* transition state of the gas-phase protolysis Co(EtCp)2 + HI → Co(EtCp)I + EtCpH, quartet path; EtCpH: 1-ethylcyclopentadiene: ωB97X-D3(BJ) Co-C distance (breaking bond) 2.17 Å, Co-C Mayer bond order (breaking bond) 1.24, H-I distance (breaking bond) 1.67 Å, H-I Mayer bond order (breaking bond) 0.79, Co-I distance (forming bond) 3.24 Å, Co-I Mayer bond order (forming bond) 0.20